We ran PBE on Ag$_5$CuSn$_2$ (No. 6) ((001) plane strained biaxially by +3%) and found that its mean atomic volume is 19.1 Å^3/atom.